Simulation summary

Compound & Symmetry & Method & Remark & E_form [eV atom⁻¹] \\
\hline
KSrCO3F & P-6m2 & PBEsol & - & -2.49 \\
Ta2ReS4Se2 & P3m1 & LDA & doubtful: it includes the strain energy of another functional's geometry & -0.87 \\
InAlS2 & Cm & PET-OMAD-S (machine-learned potential) & - & -0.79 \\
In3Al2As5 & R3m & r2SCAN & - & -0.46 \\
Al2B3N5 & I-4m2 & AM05 & doubtful: it includes the strain energy of another functional's geometry & -1.24 \\
MnCr2TiSe6 & R3 & PBEsol & - & -0.62 \\
CaZnCdSeO6 & R3 & r2SCAN & - & -1.52 \\
Sn2Ti2S3Te5 & P3m1 & rVV10 & - & -0.40 \\